First-principles data

r2SCAN meta-GGA predicts that Ca2Pt3O8 (space group C2/m) (at 300 K) has an upper cut-off frequency enclosing 50% of the integrated spectral thermal conductivity κ(ω) of 60 cm-1 and an upper cut-off frequency enclosing 90% of the integrated spectral thermal conductivity κ(ω) of 156 cm-1.
r2SCAN meta-GGA gives AgInZrS$_4$ (space group #74) (at 300 kelvin) an upper cut-off frequency enclosing 50% of the integrated spectral thermal conductivity κ(ω) of 33 cm-1 and an upper cut-off frequency enclosing 90% of the integrated spectral thermal conductivity κ(ω) of 139 cm-1.